First-principles data

crystal, case, theory, remark, log₁₀ K_bind (25 °C)
formation of [Sc(SO4)(H2O)5]⁺ from [Sc(H2O)7]³⁺ and SO4²⁻ in aqueous solution with release of 2 H2O, "ligand, in any protonation state: sulfate", PBE0-D3(BJ)/SMD//B3LYP-D4 with 12 explicit outer waters, the same calculation in ωB97M-V/SMD missed its lab check; the method's mean absolute error on like measurements is 2.2 log units, 9.3
aqueous equilibrium [AgCl2]⁻ + Cl⁻ ⇌ [AgCl3]²⁻, -, ωB97M-V/C-PCM//B3LYP-D4 with no outer waters, the same calculation in ωB97M-V/SMD missed its lab check, -0.1